DFT results

When RbLaSi(CN2)4 in I-4 is calculated with r²SCAN+rVV10, the mass density is 2.86 g/cm^3, the E_hull (compound itself excluded from the hull) is 34 meV per atom and the cohesive energy is 5.91 eV/atom.
We ran r2SCAN meta-GGA on YNi4Zn8 in I4/mmm and found that its mass density is 7.89 g/cm^3, its cohesive energy is 2.96 eV/atom and its total DOS at the Fermi energy is 0.503 per eV per atom.
When Mn3NiMgO8 in Pmn21 is calculated with r²SCAN+U, the mass density is 4.78 g/cm^3 and the E_hull (compound itself excluded from the hull) is 13 meV per atom.
When CaPt2B in P6222 is calculated with r2SCAN meta-GGA, the mass density is 11.27 g/cm^3, the E_hull (compound itself excluded from the hull) is -11 meV per atom, the cohesive energy is 5.77 eV/atom and the total DOS at the Fermi energy is 0.41 per eV per atom.
In the lab, ZnAl2Se4 (Fd-3m) shows a density of 4.84 g/cm³ (spinel, high-pressure phase, made at 4.5 GPa and 400 C, X-ray density). When spinel zinc aluminum selenide is calculated with r2SCAN meta-GGA, the mass density is 4.87 g/cm^3, the E_hull (compound itself excluded from the hull) is 42 meV per atom and the cohesive energy is 3.63 eV/atom.
Measurements on In3LaS6 (orthorhombic, Pbam) find a density of 4.1 g/cm³ (directly measured density). We ran r²SCAN+rVV10 on In3LaS6 in P21/m and found that its mass density is 5.03 g/cm^3, its E_hull (compound itself excluded from the hull) is 17 meV per atom and its cohesive energy is 4.27 eV/atom.
When arsenic(V) sulfide (As2S5) in Fdd2 is calculated with r²SCAN+rVV10, the mass density is 2.67 g/cm^3, the E_hull (compound itself excluded from the hull) is 65 meV per atom and the cohesive energy is 3.13 eV/atom.
We ran r²SCAN+rVV10 on ordered ZnTe0.8Se0.2 in I-4 (spin-unpolarized) and found that its mass density is 5.66 g/cm^3 and its cohesive energy is 2.70 eV/atom.
When K4OBr2 in I4/mmm is calculated with r2SCAN meta-GGA, the mass density is 2.53 g/cm^3, the E_hull (compound itself excluded from the hull) is -1 meV per atom and the cohesive energy is 2.92 eV/atom.
We ran r2SCAN meta-GGA on Ra5Nb4O15 in P-3m1 and found that its mass density is 7.97 g/cm^3, its E_hull (compound itself excluded from the hull) is -25 meV per atom and its cohesive energy is 6.28 eV/atom.
When manganese gallate (MnGa2O4) in Imma is calculated with r²SCAN+U, the mass density is 5.74 g/cm^3 and the E_hull (compound itself excluded from the hull) is 66 meV per atom.
When AgPtRb in Aem2 is calculated with r²SCAN+rVV10, the mass density is 8.51 g/cm^3, the E_hull (compound itself excluded from the hull) is 65 meV per atom, the cohesive energy is 3.42 eV/atom and the total DOS at the Fermi energy is 0.16 per eV per atom.
When Pa3Te in Pm-3m is calculated with r2SCAN meta-GGA, the mass density is 14.28 g/cm^3, the cohesive energy is 5.76 eV/atom and the total DOS at the Fermi energy is 1.08 per eV per atom.
We ran r2SCAN meta-GGA on AlCuOTe in P4/nmm and found that its mass density is 6.14 g/cm^3, its E_hull (compound itself excluded from the hull) is 462 meV per atom, its cohesive energy is 4.23 eV/atom and its total DOS at the Fermi energy is 0.24 per eV per atom.
When Ag2Ti3 in I4/mmm is calculated with r2SCAN meta-GGA, the mass density is 6.96 g/cm^3, the E_hull (compound itself excluded from the hull) is 46 meV per atom, the cohesive energy is 3.96 eV/atom and the total DOS at the Fermi energy is 0.72 per eV per atom.
When BiY2O2 in I4/mmm is calculated with DFT (PBEsol), the mass density is 7.08 g/cm^3, the E_hull (compound itself excluded from the hull) is -80 meV per atom and the total DOS at the Fermi energy is 0.12 per eV per atom.
Experiment gives CdAl2S4 (I-4) a density of 3.06 g/cm³ (thiogallate). We ran r²SCAN+rVV10 on defect chalcopyrite cadmium thioaluminate and found that its mass density is 3.13 g/cm^3, its E_hull (compound itself excluded from the hull) is -29 meV per atom and its cohesive energy is 4.17 eV/atom.
When nickel chromate (NiCrO4) in Cmcm is calculated with r2SCAN meta-GGA, the mass density is 4.26 g/cm^3, the E_hull (compound itself excluded from the hull) is -93 meV per atom and the cohesive energy is 4.88 eV/atom.
We ran r2SCAN meta-GGA on Ga3NiHf2 in Cm and found that its mass density is 10.73 g/cm^3, its E_hull (compound itself excluded from the hull) is 27 meV per atom, its cohesive energy is 4.88 eV/atom and its total DOS at the Fermi energy is 0.40 per eV per atom.
We ran r2SCAN meta-GGA on PtSc2Ge in Fm-3m and found that its mass density is 8.09 g/cm^3, its E_hull (compound itself excluded from the hull) is 167 meV per atom, its cohesive energy is 5.38 eV/atom and its total DOS at the Fermi energy is 0.48 per eV per atom.
When InCdAsS in R3m is calculated with r²SCAN+rVV10, the mass density is 5.20 g/cm^3, the E_hull (compound itself excluded from the hull) is 20 meV per atom and the cohesive energy is 3.08 eV/atom.
When InCdNa3 in P21/m is calculated with r2SCAN meta-GGA, the mass density is 3.82 g/cm^3, the E_hull (compound itself excluded from the hull) is 10 meV per atom, the cohesive energy is 1.49 eV/atom and the total DOS at the Fermi energy is 0.30 per eV per atom.
When In3Cu2Y3 in P-62m is calculated with r²SCAN+rVV10, the mass density is 6.79 g/cm^3, the E_hull (compound itself excluded from the hull) is 51 meV per atom, the cohesive energy is 4.14 eV/atom and the total DOS at the Fermi energy is 0.53 per eV per atom.
We ran r2SCAN meta-GGA on Sc3Te2S2 in C2/m and found that its mass density is 4.52 g/cm^3, its E_hull (compound itself excluded from the hull) is 51 meV per atom, its cohesive energy is 5.00 eV/atom and its total DOS at the Fermi energy is 0.30 per eV per atom.